{"compound": "zinc-blende InP", "system": "N interstitial defect", "method": "HSE06", "remark": "a lower state may be missing; a charge may not be stable; this method missed its lab check", "highest thermodynamically stable charge state [e]": 2}
{"compound": "luzonite-type Ga₀.₇₅Al₀.₂₅As", "system": "Ga-site Ti, alloy with an ordered atomic arrangement", "method": "HSE06", "remark": "this method missed its lab check", "highest thermodynamically stable charge state [e]": 1, "minimum stable charge q_min [e]": -1}
{"compound": "MgZnSe2", "space_group": "P-4m2", "system": "Gd on Zn's site, an ordered alloy", "method": "HSE06", "remark": "this method missed its lab check", "highest thermodynamically stable charge state [e]": 1, "minimum stable charge q_min [e]": 0.00}
{"compound": "rutile MgF₂", "system": "Mg-site vanadium", "method": "DD-RSH-CAM", "remark": "the carriers may be the host's own; a charge may not be stable; this method missed its lab check", "highest thermodynamically stable charge state [e]": 3}
{"compound": "ordered Mg₀.₁₂₅Zn₀.₈₇₅Se", "space_group": "F-43m", "system": "Zn-site Gd, ordered compound, not a random alloy, Wyckoff site 4b, 4 × Se at d_avg = 2.47 Å", "method": "r2SCAN with HSE06 band edges", "remark": "this method missed its lab check", "highest thermodynamically stable charge state [e]": 1, "minimum stable charge q_min [e]": 0.00}
{"compound": "ordered Mg₀.₇₅Cd₀.₂₅Te", "space_group": "P-43m", "system": "Cd-site Hf, alloy with an ordered atomic arrangement", "method": "DD-RSH-CAM", "highest thermodynamically stable charge state [e]": 2, "minimum stable charge q_min [e]": 0.00}
{"compound": "ordered In₀.₅Al₀.₅P", "space_group": "P-4m2", "system": "P-site Sn", "method": "DD-RSH-CAM", "remark": "a charge may not be stable; this method missed its lab check", "highest thermodynamically stable charge state [e]": 2}
{"compound": "YAl₃N₄", "space_group": "Cm", "system": "Al-site Ag, ordered compound, not a random alloy, Wyckoff site 2a, 4 × N at d_avg = 1.96 Å", "method": "HSE06", "remark": "the carriers may be the host's own; a charge may not be stable", "highest thermodynamically stable charge state [e]": 4}
{"compound": "PbZrO3", "space_group": "Pbam", "system": "Se on O's site, on the 4f site with 2 Zr neighbours at a mean 2.05 Å", "method": "r2SCAN with HSE06 band edges", "remark": "a lower state may be missing; a further charge may be stable", "highest thermodynamically stable charge state [e]": 6}
{"compound": "tetragonal PbTiO₃", "system": "Pb-site Au", "method": "r2SCAN with HSE06 band edges", "remark": "this method missed its lab check", "highest thermodynamically stable charge state [e]": 1, "minimum stable charge q_min [e]": -1}
{"compound": "Sb_S defect in a free-standing 1T-ZrS₂ monolayer", "method": "HSE06", "remark": "a further charge may be stable", "q_max (stable charge states) [e]": 2, "most negative thermodynamically stable charge [e]": -1}
{"compound": "zircon-type ZrSiO₄", "system": "Zr-site vanadium", "method": "HSE06", "remark": "this method missed its lab check", "highest thermodynamically stable charge state [e]": 1, "minimum stable charge q_min [e]": -2}
{"compound": "wurtzite AlN", "space_group": "P63mc", "system": "Be on Al's site", "method": "DD-RSH-CAM", "remark": "a further charge may be stable; this method missed its lab check", "highest thermodynamically stable charge state [e]": 1}
{"compound": "ScAl7N8", "space_group": "Cm", "system": "interstitial Ar, an ordered alloy", "method": "r2SCAN with HSE06 band edges", "remark": "the carriers may be the host's own; a lower state may be missing; the guest may have taken a host atom's site; a further charge may be stable", "highest thermodynamically stable charge state [e]": 3}
{"compound": "GaAl7N8", "space_group": "Cm", "system": "Ce on Ga's site, an ordered alloy", "method": "HSE06", "remark": "not checked against measurements", "highest thermodynamically stable charge state [e]": 1, "minimum stable charge q_min [e]": 0.00}
{"compound": "Zn4SeS3", "space_group": "P-43m", "system": "Y on Zn's site, an ordered alloy", "method": "DD-RSH-CAM", "remark": "this method missed its lab check", "highest thermodynamically stable charge state [e]": 1, "minimum stable charge q_min [e]": -1}